DFT results

| compound | space group | system | theory | remark | result |
|---|---|---|---|---|---|
| Al2 Ga1 Mn1 | P4<sub>2</sub>/mnm | - | LDA | - | average DOS within approximately ±0.4 eV of the Fermi level 0.543 states/eV per atom; spin polarization near E<sub>F</sub> 11.85 %; highest spin magnetic moment among all atomic sites 0.567 μB |
| Al1 Hf3 N1 | Cmcm | Ru substituting for Hf (15-fold site), 1 in every 18 substituted | r2SCAN | - | ΔE<sub>sub</sub> 1.55 eV |
| Fe1 Pt5 (10-10) | P-62m | 8.2-Å-thick slab | MEAM (force field) | - | surface energy 2.36 J m⁻² |
| Mg1 O3 Zn2 | P3m1 | Ag substituting for Zn (site 4 of 4), 1 in every 16 substituted | PBEsol | - | net spin magnetisation per cell 0.999 μB; highest spin magnetic moment among all atomic sites 0.265 μB |
| Au1 Ni1 Pd2 | P4/mmm | - | MACE-MPA-0 (machine-learned potential) | - | formation energy per atom -0.02 eV/atom |
| BaAuGe | P63/mmc | neutral Ge vacancy, 24-atom cell | PBEsol | - | average DOS within approximately ±0.4 eV of the Fermi level 0.656 states/eV per atom |
| O4 Pt1 Sn1 (1 0 0) | Cmmm | 6.5-Å-thick slab | PBEsol | - | calculated electronic band gap 0.19 eV |
| VIrO5 | C2/c | neutral O vacancy (site 2 of 3), 28-atom cell | PBEsol | - | average DOS within approximately ±0.4 eV of the Fermi level 0.462 states/eV per atom |
| Au1 Cu2 | I4/mmm | Ag substituting for Au, 20% Ag-doped | r2SCAN | - | unit-cell parameter a 3.040 angstrom; c 8.755 angstrom; average distance from the dopant site to its 14 nearest neighbors 2.791 angstrom; change in average atomic volume -0.359 % |
| Ni3 Sb1 (1 0 0) | I4/mmm | 3.7-Å-thick slab | r2SCAN | - | average DOS within approximately ±0.2 eV of the Fermi level 1.129 states/eV per atom |
| Co2 Ga4 Zr3 (0 1 0) | C2/m | 8.1-Å-thick slab | PBEsol | - | E<sub>vac</sub> − E<sub>F</sub> 4.29 eV |
| In1 Ni4 Y1 | F-43m | neutral Y-on-In antisite, 24-site supercell | PBEsol | - | average DOS within approximately ±0.4 eV of the Fermi level 0.764 states/eV per atom |
| hexagonal hafnium diboride | - | Mo substituting for Hf, 1 in every 8 substituted | MS-PBEl | doubtful: it includes the strain energy of another functional's geometry | ΔE<sub>sub</sub> 2.29 eV |
| Bi3 Sc8 Sn1 | I4mm | - | PBEsol | - | cell volume per atom 23.6 Å³/atom |
| Hf2 S2 Se1 Te1 | Pm | 2D form, 2 ML | LDA | doubtful | E<sub>vac</sub> − E<sub>F</sub> 5.36 eV |
| MgSc2MnO6 | R-3 | (11-20) surface, 7.9 Å film | r2SCAN | - | ionization potential 5.96 eV |